DFT results

ZrTeSe in P-3m1 was studied in r2SCAN+rVV10, where its volume equals 28.4 Å³ per atom.

Within DFT-r2SCAN, CaYCo2Ga in Imm2 is found to have a lattice constant a of 3.953 Å, a lattice constant b of 5.354 Å, a lattice constant c of 8.650 Å, a density of 5.743 g/cm³ and a mean distance to the nearest neighbour of 2.570 Å.

BaZnC2O6 in R-3m was studied in DFT-HSE06, where its computed band gap equals 5.15 eV.

Within HSE06+D3(BJ), C4H8N10O8 in P-1 (+3% biaxial strain in the (001) plane, other dimensions held) (remark: doubtful) is found to have an electron effective mass of 5.68 electron masses.